{"compound": "Co2NiAg", "space_group": "P4mm", "method": "PBEsol+DMFT", "maximum dynamically screened moment of a d shell in the paramagnetic state [μB]": 1.077, "maximum short-time (τ = 0) d-shell moment [μB]": 1.698, "quasiparticle mass enhancement": 2.856}